Simulation summary

## orthorhombic AlPO4 in Pnma
r²SCAN+U results
bulk modulus K: 95 GPa
lab value: AlPO4 (phase not stated): bulk modulus = 36 GPa

## rhombohedral lithium tin telluride (LiSnTe2) in R-3m, elements: metals
r²SCAN+rVV10 results
E_form of the lowest-energy stoichiometric antisite pair: 0.15 eV

## chalcopyrite CuGaTe2
HSE06 results
calculated band-gap energy: 1.4 eV
lab value: band gap = 1.23 eV (chalcopyrite)

## tetragonal Sc-Cu-Ga compound ScCuGa5 in P4/mmm
r²SCAN results
E_form of the lowest-energy stoichiometric antisite pair: 0.87 eV

## Cs2MgTe2 in Ibam
r²SCAN+rVV10 results
ΔHf: -1.3 eV atom⁻¹

## PbTe3 in P4/mmm
r²SCAN results
mean atomic volume: 34 Å3/atom

## orthorhombic potassium zinc titanium oxide (K2ZnTiO4) in Pca2_1
HSE06 results
total magnetic moment per atom: 0.0 μ_B/atom

## CaB2 in P6/mmm
r²SCAN results
total magnetic moment per atom: 0.0 μ_B/atom